Computed values

Task: estimate the r²SCAN result for cubic BaSnO3 (-1.5% isotropic strain within the (111) plane).
Answer: a-axis lattice constant 4.107 Å, crystal density 7.288 g/cc, average nearest-neighbour interatomic distance 2.219 Å, distance from tin to the closest atom in its first coordination shell 2.054 Å, longest Sn–neighbour distance in the first coordination sphere 2.054 Å and perpendicular strain ε⊥ along the (111) normal 0.952 %
Measurements on unstrained BaSnO3 (cubic, Pm-3m) find a = 4.116 Å and a density of 7.24 g/cm³ (298 K).

Task: estimate the PBE+U result for Ag2MnAlF7 (space group Ima2).
Answer: a-axis lattice constant 10.51 Å, b 7.778 Å and unit-cell edge length c 7.475 Å

Q: What does PBE give for Hf2V (space group P-3m1) (-2% isotropic strain within the (0001) plane)?
A: The a-axis lattice constant is 3.081 Å, the unit-cell edge length c is 14.04 Å, the crystal density is 11.74 g/cc, the average nearest-neighbour interatomic distance is 2.797 Å, the distance from hafnium to the closest atom in its first coordination shell is 2.855 Å and the longest Hf–neighbour distance in the first coordination sphere is 3.201 Å.

Q: What does PBE give for BiGaO3 (space group C2/m) (+0.8% [001] uniaxial strain)?
A: The a-axis lattice constant is 12.34 Å, the b is 3.236 Å, the unit-cell edge length c is 7.229 Å, the crystal density is 7.808 g/cc, the average nearest-neighbour interatomic distance is 2.052 Å and the distance from oxygen to the closest atom in its first coordination shell is 1.945 Å.

Q: What does PBEsol give for β-NaS (space group P63/mmc) (+3% isotropic strain within the (11-20) plane)?
A: The a-axis lattice constant is 4.537 Å, the unit-cell edge length c is 10.34 Å, the crystal density is 2.035 g/cc, the average nearest-neighbour interatomic distance is 2.522 Å, the distance from sulfur to the closest atom in its first coordination shell is 2.162 Å and the longest S–neighbour distance in the first coordination sphere is 2.162 Å.
When unstrained NaS (β, Li2O2 type, P63/mmc) is measured, a = 4.494, c = 10.228 Å (X-ray diffraction) and the density is 2.05 g/cm³.

Task: estimate the PBEsol result for In2AlAsSb2 (space group P3m1) (+0.8% isotropic strain within the (0001) plane).
Answer: a-axis lattice constant 4.449 Å, unit-cell edge length c 10.82 Å, crystal density 5.148 g/cc, average nearest-neighbour interatomic distance 2.691 Å, distance from arsenic to the closest atom in its first coordination shell 2.641 Å and longest As–neighbour distance in the first coordination sphere 2.650 Å

Q: What does PBE give for Ru2Co2CuAl3 (space group P2/m)?
A: The a-axis lattice constant is 5.821 Å, the b is 2.953 Å, the unit-cell edge length c is 6.506 Å, the crystal density is 7.681 g/cc, the average nearest-neighbour interatomic distance is 2.513 Å and the conventional unit-cell parameter β is 116.1 degrees.

Task: estimate the PBE result for BaSrF2Cl2 (space group Imma) (+0.5% [010] uniaxial strain).
Answer: a-axis lattice constant 6.077 Å, b 6.154 Å, unit-cell edge length c 14.33 Å, crystal density 4.138 g/cc, average nearest-neighbour interatomic distance 2.767 Å and distance from barium to the closest atom in its first coordination shell 2.679 Å